Calculated properties

Calculations on the (001) surface of HfCu2 [I4/mmm] with DFT-r2SCAN yield a work function Φ of 4.81 eV.

With DFT-r2SCAN, we obtain for the (001) surface of Cu11In9 [P2/m] a work function Φ of 4.07 eV.

Calculations on the (2-1-11) surface of Hf6CN2 [P-31m] with DFT-r2SCAN yield a work function Φ of 4.04 eV.

With DFT-r2SCAN, we obtain for the (001) surface of GdHfRh2 [P4/mmm] a work function Φ of 2.27 eV.

With r2SCAN+rVV10, we obtain for the (010) surface of HfTe5 [Cmcm] a work function Φ of 4.52 eV.

With DFT-r2SCAN, we obtain for the (111) surface of Mn2Fe5Al [P4/mmm] a work function Φ of 4.26 eV.

Calculations on the (010) surface of Mn2FeGa3 [Cmce] with DFT-r2SCAN yield a work function Φ of 4.59 eV.

With DFT-r2SCAN, we obtain for the (001) surface of ZrPd2 [I4/mmm] a work function Φ of 4.49 eV.

With DFT-r2SCAN, we obtain for the (131) surface of Sr2Pt3 [Cmce] a work function Φ of 3.08 eV.

Calculations on the (10-1) surface of Sc3AsTe2 [C2/m] with r2SCAN+rVV10 yield a work function Φ of 3.46 eV.

With r2SCAN+rVV10, we obtain for the (131) surface of La3N2 [C2/m] a work function Φ of 2.59 eV.

Calculations on the (20-21) surface of YRh5 [P6/mmm] with DFT-r2SCAN yield a work function Φ of 4.26 eV.

Calculations on the (011) surface of Y2Cu2Zn [Immm] with DFT-PBEsol yield a work function Φ of 3.02 eV.

Calculations on the (104) surface of CoCu3Al4 [P4/mmm] with DFT-r2SCAN yield a work function Φ of 4.62 eV.

Calculations on the (131) surface of Mg2Rh3Zn [Cmmm] with DFT-r2SCAN yield a work function Φ of 4.42 eV.

With DFT-r2SCAN, we obtain for the (10-12) surface of Zr2GeTe [P63/mmc] a work function Φ of 3.32 eV.

Calculations on the (110) surface of half-Heusler LaPtBi [F-43m] with r2SCAN+rVV10 yield a work function Φ of 3.42 eV.

With DFT-r2SCAN, we obtain for the (111) surface of V6GaSn [Pm-3] a work function Φ of 3.91 eV.

Measurements on TiSi2 (Fddd) find a work function of 3.95 eV. With DFT-r2SCAN, we obtain for the (021) surface of C49 TiSi2 [Cmcm] a work function Φ of 4.85 eV.

With DFT-r2SCAN, we obtain for the (010) surface of Sc5Te3 [Pnma] a work function Φ of 3.39 eV.

With DFT-r2SCAN, we obtain for the (110) surface of ScNi2Ga [Fm-3m] (no spin) a work function Φ of 3.91 eV.

Calculations on the (111) surface of Pd5PtSi [P4/mmm] with DFT-r2SCAN yield a work function Φ of 5.00 eV.

Calculations on the (001) surface of Ca3Pd2Bi3 [Cmcm] with r2SCAN+rVV10 yield a work function Φ of 4.51 eV.

Calculations on the (101) surface of Nb5GaSn2 [I4/mcm] with DFT-r2SCAN yield a work function Φ of 4.08 eV.

Calculations on the (103) surface of LaPdSb2 [P4/nmm] with DFT-r2SCAN yield a work function Φ of 3.98 eV.

Calculations on the (103) surface of WCr2 [I4/mmm] with DFT-r2SCAN yield a work function Φ of 4.92 eV.

With r2SCAN+rVV10, we obtain for the (102) surface of InSnBi [Pnma] a work function Φ of 4.06 eV.

Calculations on the (100) surface of CaPd4As2 [P42/mnm] with DFT-r2SCAN yield a work function Φ of 3.33 eV.

Calculations on the (111) surface of V3Co20B6 [Fm-3m] with DFT-r2SCAN yield a work function Φ of 4.62 eV.

With DFT-r2SCAN, we obtain for the (100) surface of Y5Ag2Si2 [Cmce] a work function Φ of 3.89 eV.

Calculations on the (20-21) surface of B35 CoSn (without spin polarization) with RPBE yield a work function Φ of 4.38 eV.

Calculations on the (10-14) surface of Sr3Pd7B2 [R-3m] with DFT-r2SCAN yield a work function Φ of 2.98 eV.